When Li3Mg2NbO6 (Fddd) is calculated with HSE06 hybrid DFT, the energy of formation is -2.60 eV per atom. When In2TeSe4 (C2/m) is calculated with r²SCAN+rVV10, the energy of formation is -0.47 eV per atom. When Ba<sub>2</sub>Ac<sub>2</sub>GeSe<sub>2</sub>S(001) surface (Pmma) is calculated with r2SCAN meta-GGA, the surface energy is 0.29 J/m². We ran r2SCAN meta-GGA on NdMgAl<sub>44</sub>Si<sub>14</sub> (P4/m) (remark: 4f levels left out) and found that its calculated band gap is 0.00 eV. When a Li<sub>Mg</sub> center in chalcopyrite MgSiAs<sub>2</sub> is calculated with a hydrogen-like model (on r²SCAN's band mass) (remark: a hydrogen-like estimate), the defect's acceptor level, above the valence-band top is 0.04 eV and the defect's deepest level, from the nearer band edge is 0.04 eV. When ZnNi<sub>3</sub>B (Pm-3m, #221) is calculated with r2SCAN meta-GGA, the bulk modulus is 186 GPa. We ran r²SCAN+rVV10 on Cs<sub>3</sub>Y<sub>6</sub>Sb<sub>2</sub>AsTe<sub>6</sub> (P-31m) and found that its net moment is 0.00 μB per atom. We ran r2SCAN meta-GGA on ZnOsO4 (Cmmm) and found that its energy of formation is -1.25 eV per atom.